Computed values

BaAs2O4 (space group No. 166); G0W0+BSE (remark: doubtful: differences from other cells or methods may come from unequal k-meshes, smearings or other settings); lowest bright exciton energy: 3.101 eV
CaIn2TiO6 (space group No. 146), under 3 GPa pressure; HSE06+BSE; lowest bright exciton energy: 4.023 eV; BSE refractive index at 589 nm: 2.257